Within r²SCAN, polar orthorhombic (Pca21) HfO2 (clamped to the polar phase's (111) plane at -3% biaxial strain, in its own lowest orientation) (remark: not checked against measurements) is found to have a relative energy with respect to the ferroelectric Pca2_1 film of -1.0 meV per formula unit.
Within HSE06 on r2SCAN+rVV10 geometries, polar orthorhombic (Pca21) HfO2 with Ca on 3.12% of the cation sites and compensating vacancies on 1.56% of the O sites (clamped to the polar phase's (001) plane at -3% biaxial strain, in its own lowest orientation, one quasi-random Hf31CaO63 cell) (remark: not checked against measurements) is found to have a relative energy with respect to the ferroelectric Pca2_1 film of -72.6 meV per formula unit.
polar orthorhombic (Pca21) HfO₂ with Si on 6.25% of the cation sites (in-plane lattice fixed to the polar phase's (001) plane at -1% biaxial strain, most stable orientation of this phase, one Hf₃₀Si₂O₆₄ special quasirandom structure) was studied in r2SCAN+rVV10 (remark: not checked against measurements), where its relative energy with respect to the ferroelectric Pca2_1 film equals 0.0 meV per formula unit.
polar orthorhombic (Pca21) Hf₀.₅Zr₀.₅O₂ with Ti on 6.25% of the cation sites (in-plane lattice fixed to the polar phase's (001) plane at -2% biaxial strain, most stable orientation of this phase, one Hf₁₅Zr₁₅Ti₂O₆₄ special quasirandom structure) was studied in GGA-PBEsol (remark: not checked against measurements), where its relative energy with respect to the ferroelectric Pca2_1 film equals -19.8 meV per formula unit.